Simulation summary

## gas-phase reaction Si(CH3)3(N(C(CH3)(NCH3))(CH3)) → Si(CH3)(N(C(CH3)(NCH3))(CH3)) + C2H6
CCSD(T)//PBE0-D3(BJ) results
remark: not checked against measurements
heat of reaction, ΔH, at 298 K: 162.3 kJ/mol

## gas-phase reaction InH3 → InH + H2
CCSD(T)//PBE0-D3(BJ) results
remark: not checked against measurements
ΔrH(298 K): -0.3 kJ/mol

## gas-phase reaction HfI4 + Si(OH)(OSiH3)3 → Hf(OH)I3 + SiI(OSiH3)3, second reactant: a molecular model of a lone silanol; surface modeled: silica
PBE0-D3(BJ)//ωB97X-D3(BJ) results
remark: not checked against measurements
reaction enthalpy ΔH_r (298 K): 28.6 kJ/mol

## gas-phase reaction HfCl4 + SiF(OSiH3)3 → HfCl3F + SiCl(OSiH3)3, second reactant: a molecular model of a fluoride; surface modeled: silica
ωB97M-V//ωB97X-D3(BJ) results
remark: not checked against measurements
reaction enthalpy ΔH_r (298 K): 27.2 kJ/mol
reaction Gibbs energy Δ_rG at 100 °C and 1 bar: 15.7 kJ/mol
reaction Gibbs energy Δ_rG at 200 °C and 1 bar: 12.9 kJ/mol
reaction Gibbs energy Δ_rG at 300 °C and 1 bar: 10.2 kJ/mol
reaction Gibbs energy Δ_rG at 400 °C and 1 bar: 7.4 kJ/mol

## the gas-phase reaction IrH(CO)4 → Ir(CO)4 + H
rev-vdW-DF2//PBE0-D3(BJ) results
remark: not checked against measurements
heat of reaction, ΔH, at 298 K: 296.0 kJ/mol

## gas-phase reaction Si3H8 → SiH3SiSiH3 + H2
optB88-vdW//PBE0-D3(BJ) results
remark: not checked against measurements
heat of reaction, ΔH, at 298 K: 214.3 kJ/mol

## gas-phase reaction Ti(NHtBu)(OMe)3 → Ti(NH2)(OMe)3 + Me2C=CH2
PBE0-D3(BJ) results
remark: not checked against measurements
ΔrH(298 K): 78.5 kJ/mol
entropy of reaction at 298 K and 1 bar: 187 J/(mol K)

## the gas-phase reaction Al(CH3CH(CH2)CH3)2(CH3) → Al(CH3CH(CH2)CH3)(CH3) + CH3CH(CH2)CH3
r²SCAN+rVV10//PBE0-D3(BJ) results
remark: not checked against measurements
heat of reaction, ΔH, at 298 K: 299.9 kJ/mol

## gas-phase abstraction Pt(CH3)2(cod) + Cl → Pt(CH2)(CH3)(cod) + HCl, cod: 1,5-cyclooctadiene
r²SCAN-D4//ωB97X-D3(BJ) results
remark: the same calculation in ωB97M-V missed its lab check on transition metals' reaction enthalpies
reaction enthalpy ΔH_r (298 K): -44.3 kJ/mol

## gas-phase protolysis RhCp(CO)2 + HCl → RhCl(CO)2 + CpH
PBE0-D3(BJ)//ωB97X-D3(BJ) results
remark: the same calculation in ωB97M-V missed its lab check on transition metals' reaction enthalpies
reaction enthalpy ΔH_r (298 K): 97.2 kJ/mol

## bimolecular gas-phase abstraction step SiCl3 + SiBr4 → SiBrCl3 + SiBr3
PBE0-D3(BJ)//ωB97X-D3(BJ) results
reaction enthalpy ΔH_r (298 K): -15.2 kJ/mol

## the gas-phase reaction MoOCl4 + Si(OH)2(OSiH3)2 → MoO(OSi(OH)(OSiH3)2)Cl3 + HCl, second reactant: a molecular model of a geminal silanol; surface modeled: silica
r²SCAN-D4//ωB97X-D3(BJ) results
remark: not checked against measurements; the new group bends back onto the metal, which a surface may not allow
reaction enthalpy ΔH_r (298 K): -29.8 kJ/mol

## the gas-phase abstraction RuCl2(CO)3 + SiH3 → RuCl(CO)3 + SiH3Cl
r²SCAN-D4//ωB97X-D3(BJ) results
remark: the same calculation in ωB97M-V missed its lab check on transition metals' reaction enthalpies
reaction enthalpy ΔH_r (298 K): -130.0 kJ/mol

## gas-phase reaction ZnH(NEt2) → Zn + HNEt2
PBE0-D3(BJ) results
remark: not checked against measurements
ΔrH(298 K): 2.5 kJ/mol
entropy of reaction at 298 K and 1 bar: 117 J/(mol K)

## gas-phase reaction cyclo[CH(CH2CH3)CH2CH2CH2CH2] → cyclo[CH(CH2)CH2CH2CH2CH2] + CH3
RPBE//PBE0-D3(BJ) results
remark: not checked against measurements
heat of reaction, ΔH, at 298 K: 328.5 kJ/mol

## the gas-phase ligand exchange TiF4 + BCl3 → TiClF3 + BCl2F
CCSD(T)//ωB97X-D3(BJ) results
remark: not checked against measurements
reaction enthalpy ΔH_r (298 K): -36.4 kJ/mol

## the gas-phase silylation IrH(CO)4 + Si2H6 → Ir(SiH3)(CO)4 + SiH4
PBE0-D3(BJ)//ωB97X-D3(BJ) results
remark: not checked against measurements
reaction enthalpy ΔH_r (298 K): -31.9 kJ/mol

## gas-phase reaction SeH(NEt2) → SeH(NHEt) + C2H4
PBE0-D3(BJ) results
remark: not checked against measurements
ΔrH(298 K): 95.0 kJ/mol
entropy of reaction at 298 K and 1 bar: 170 J/(mol K)

## gas-phase reaction SiH3Cl + HF → SiH3F + HCl
PBE0-D3(BJ) results
ΔrH(298 K): -28.3 kJ/mol
entropy of reaction at 298 K and 1 bar: 1 J/(mol K)

## gas-phase reaction Zn(NMe2)2 → ZnH(NMe2) + MeN=CH2
CCSD(T)//PBE0-D3(BJ) results
remark: not checked against measurements
ΔrH(298 K): 99.0 kJ/mol

## gas-phase reaction SeH(OtBu) → SeH(OH) + Me2C=CH2
r²SCAN-D4//PBE0-D3(BJ) results
remark: not checked against measurements
ΔrH(298 K): 74.6 kJ/mol

## protolytic elimination of HCl from SnCl4 + N2H4 to form Sn(NH2NH)Cl3 in the gas phase
ωB97M-V//ωB97X-D3(BJ) results
reaction enthalpy ΔH_r (298 K): 63.2 kJ/mol
reaction Gibbs energy Δ_rG at 100 °C and 1 bar: 61.1 kJ/mol
reaction Gibbs energy Δ_rG at 200 °C and 1 bar: 60.6 kJ/mol
reaction Gibbs energy Δ_rG at 300 °C and 1 bar: 59.9 kJ/mol
reaction Gibbs energy Δ_rG at 400 °C and 1 bar: 59.1 kJ/mol

## gas-phase oxidative addition Ir(MeCp) + CH3OH → IrH(CH3O)(MeCp)
ωB97M-V//ωB97X-D3(BJ) results
remark: this method missed its lab check on transition metals' reaction enthalpies; strong spin-orbit coupling is left out
reaction enthalpy ΔH_r (298 K): -268.4 kJ/mol
reaction Gibbs energy Δ_rG at 100 °C and 1 bar: -201.1 kJ/mol
reaction Gibbs energy Δ_rG at 200 °C and 1 bar: -182.4 kJ/mol
reaction Gibbs energy Δ_rG at 300 °C and 1 bar: -163.8 kJ/mol
reaction Gibbs energy Δ_rG at 400 °C and 1 bar: -145.3 kJ/mol

## the gas-phase ligand exchange TiBr4 + BH3 → TiHBr3 + BH2Br
CCSD(T)//ωB97X-D3(BJ) results
remark: not checked against measurements
reaction enthalpy ΔH_r (298 K): 89.8 kJ/mol